DFT results

[DFT-r2SCAN] Co-Ni compound Co5Ni2 (space group C2/m): net magnetic moment μ = 1.5 Bohr magnetons per atom